{"formula": "Rb2PbPuO6", "sg": "R-3m, no. 166", "xc": "r2SCAN shifted to the HSE06 gap", "RI at 589 nm (polarization ⊥ c)": 2.92, "refractive index along the c axis at 589 nm": 2.80}
{"formula": "NiMnO(BO3)", "sg": "Pc, no. 7", "xc": "r2SCAN+U shifted to the HSE06 gap", "index of refraction at 589 nm along a principal axis tilted 26° from a": 2.03, "refractive index at 589 nm at 29° to the c axis": 2.27, "refractive index at 589 nm for light polarized along b": 2.35}
{"formula": "Cu2TiS3", "sg": "Cc, no. 9", "xc": "r2SCAN shifted to the HSE06 gap", "refractive index at 589 nm at 17° to the c axis": 4.35, "refractive index at 589 nm for light polarized along b": 4.68, "index of refraction at 589 nm along a principal axis tilted 36° from a": 5.28}
{"formula": "BaCaAl4O8", "sg": "P-31m, no. 162", "xc": "r2SCAN shifted to the HSE06 gap", "RI at 589 nm (polarization ⊥ c)": 1.72, "refractive index along the c axis at 589 nm": 1.71}